First-principles data

formula; case; functional; shortest distance from the molecule's H to the surface's S [Å]; net Bader charge of the adsorbed molecule [e]
bare Ru(0001) slab; "H2O adsorbed on a full inhibitor layer of hexanethiol (bound by HexSH → C6H13S* + ½ H2; 5.7 per nm²), in-plane cell area 1.57 nm²"; r2SCAN+rVV10; 2.63; -0.06